First-principles data

Calculations on the reaction 5 Al(CH3CH(CH2)CH3)3(g) + TiI4(g) → TiAl(s) + 4 Al(CH3CH(CH2)CH3)2I(g) + 7 CH3C(CH2)CH3(g) + 7/2 H2(g) with RPBE//rev-vdW-DF2 (remark: this method missed its lab check, putting depositions too far uphill) yield a ZPE-uncorrected reaction energy (electronic energies only) of 2.40 eV, a ΔG_rxn (200 °C, each gas at 1 bar) of -4.77 eV, a ΔG_rxn (300 °C, each gas at 1 bar) of -6.06 eV and a ΔG_rxn (400 °C, each gas at 1 bar) of -7.35 eV.

Calculations on the reaction Cu(hfac)(cod)(g) + 7/6 [AlH(CH3)2]3(g) → CuAl2(s) + Al(hfac)(CH3)2(g) + 1/2 Al(CH3)3(g) + cod(g) + 7/2 CH4(g) (cod: 1,5-cyclooctadiene, hfac: hexafluoroacetylacetonate) with rev-vdW-DF2 (remark: this method missed its lab check, putting depositions too far uphill) yield a ZPE-uncorrected reaction energy (electronic energies only) of -3.33 eV, a ΔG_rxn (200 °C, each gas at 1 bar) of -5.39 eV, a ΔG_rxn (300 °C, each gas at 1 bar) of -5.84 eV and a ΔG_rxn (400 °C, each gas at 1 bar) of -6.28 eV.

With rev-vdW-DF2, we obtain for the reaction 31 Ni(EtCp)2(g) + 12 SiHCl3(g) + 167 H2(g) → Ni31Si12(s) + 217 C2H4(g) + 36 HCl(g) (remark: this method missed its lab check, putting depositions too far uphill) a ZPE-uncorrected reaction energy (electronic energies only) of 48.00 eV, a ΔG_rxn (200 °C, each gas at 1 bar) of 6.39 eV, a ΔG_rxn (300 °C, each gas at 1 bar) of -5.42 eV and a ΔG_rxn (400 °C, each gas at 1 bar) of -16.49 eV.

With optB88-vdW//rev-vdW-DF2, we obtain for the reaction 4 Ti(CH3)Cl3(g) + NH3(g) → TiN(s) + 3 TiCl4(g) + CH3(g) + 3 CH4(g) (remark: this method missed its lab check, putting depositions too far uphill) a ZPE-uncorrected reaction energy (electronic energies only) of -3.18 eV, a ΔG_rxn (200 °C, each gas at 1 bar) of -3.89 eV, a ΔG_rxn (300 °C, each gas at 1 bar) of -4.02 eV and a ΔG_rxn (400 °C, each gas at 1 bar) of -4.14 eV.

Calculations on the reaction 13/5 Ti5Si3(s) + SiHCl3(g) → 11/5 Ti5Si4(s) + 3/2 TiCl2(s) + 1/2 TiH2(s) with rev-vdW-DF2 (remark: not checked against measurements) yield a ZPE-uncorrected reaction energy (electronic energies only) of -3.47 eV, a ΔG_rxn (200 °C, each gas at 1 bar) of -2.26 eV, a ΔG_rxn (300 °C, each gas at 1 bar) of -2.03 eV and a ΔG_rxn (400 °C, each gas at 1 bar) of -1.79 eV.

Calculations on the reaction Ni(tmeda)Cl2(g) + 8/3 SiH3N(CH3)2(g) → NiSi2(s) + tmeda(g) + 2/3 SiHCl3(g) + 8/3 HN(CH3)2(g) + 7/3 H2(g) (tmeda: tetramethylethylenediamine) with optB88-vdW//rev-vdW-DF2 (remark: this method missed its lab check, putting depositions too far uphill) yield a ZPE-uncorrected reaction energy (electronic energies only) of -1.14 eV, a ΔG_rxn (200 °C, each gas at 1 bar) of -2.96 eV, a ΔG_rxn (300 °C, each gas at 1 bar) of -3.33 eV and a ΔG_rxn (400 °C, each gas at 1 bar) of -3.70 eV.

With r²SCAN+rVV10//rev-vdW-DF2, we obtain for the reaction 19 TaN(s) + Ta(N(CH3)2)5(g) → 4 Ta5N6(s) + 5/2 C(s) + 15/2 CH4(g) (remark: this method missed its lab check, putting depositions too far uphill) a ZPE-uncorrected reaction energy (electronic energies only) of -8.12 eV, a ΔG_rxn (200 °C, each gas at 1 bar) of -13.24 eV, a ΔG_rxn (300 °C, each gas at 1 bar) of -14.14 eV and a ΔG_rxn (400 °C, each gas at 1 bar) of -15.01 eV.

Calculations on the reaction Pt(acac)2(g) + 2 BH3(g) → Pt(s) + 2 BH2OC(CH3)(CHC(CH3)(O))(g) + H2(g) (acac: acetylacetonate) with r²SCAN+rVV10//rev-vdW-DF2 (remark: this method missed its lab check, putting depositions too far uphill) yield a ZPE-uncorrected reaction energy (electronic energies only) of -5.23 eV, a ΔG_rxn (200 °C, each gas at 1 bar) of -5.08 eV, a ΔG_rxn (300 °C, each gas at 1 bar) of -5.06 eV and a ΔG_rxn (400 °C, each gas at 1 bar) of -5.04 eV.

Calculations on the reaction Ru(acac)2(CO)2(g) + 5 O2(g) → Ru(s) + 4 CO2(g) + 8 CO(g) + 7 H2(g) (acac: acetylacetonate) with optB88-vdW//rev-vdW-DF2 (remark: this method missed its lab check, putting depositions too far uphill) yield a ZPE-uncorrected reaction energy (electronic energies only) of -9.09 eV, a ΔG_rxn (200 °C, each gas at 1 bar) of -19.42 eV, a ΔG_rxn (300 °C, each gas at 1 bar) of -21.20 eV and a ΔG_rxn (400 °C, each gas at 1 bar) of -22.99 eV.

With RPBE//rev-vdW-DF2, we obtain for the reaction Ir(hfac)(CO)2(g) + 2 HCOOH(g) → Ir(s) + CF3CHO(g) + 7 CO(g) + 1/2 H2(g) + 3 HF(g) (hfac: hexafluoroacetylacetonate) (remark: this method missed its lab check, putting depositions too far uphill) a ZPE-uncorrected reaction energy (electronic energies only) of 4.49 eV, a ΔG_rxn (200 °C, each gas at 1 bar) of -2.51 eV, a ΔG_rxn (300 °C, each gas at 1 bar) of -3.81 eV and a ΔG_rxn (400 °C, each gas at 1 bar) of -5.11 eV.

Calculations on the reaction 3 Pt(s) + AlH3(N(CH3)3)(g) → Pt3Al(s) + 1/2 N2(g) + 3 CH4(g) with rev-vdW-DF2 (remark: this method missed its lab check, putting depositions too far uphill) yield a ZPE-uncorrected reaction energy (electronic energies only) of -4.55 eV, a ΔG_rxn (200 °C, each gas at 1 bar) of -6.16 eV, a ΔG_rxn (300 °C, each gas at 1 bar) of -6.50 eV and a ΔG_rxn (400 °C, each gas at 1 bar) of -6.83 eV.

Calculations on the conversion of 5 gaseous Mo(CO)6, 3 gaseous SiCl4 and 6 gaseous H2 into solid Mo5Si3, 30 gaseous CO and 12 gaseous HCl with r²SCAN+rVV10//rev-vdW-DF2 (remark: this method missed its lab check, putting depositions too far uphill) yield a ZPE-uncorrected reaction energy (electronic energies only) of 32.43 eV, a ΔG_rxn (200 °C, each gas at 1 bar) of 11.29 eV, a ΔG_rxn (300 °C, each gas at 1 bar) of 7.22 eV and a ΔG_rxn (400 °C, each gas at 1 bar) of 3.22 eV.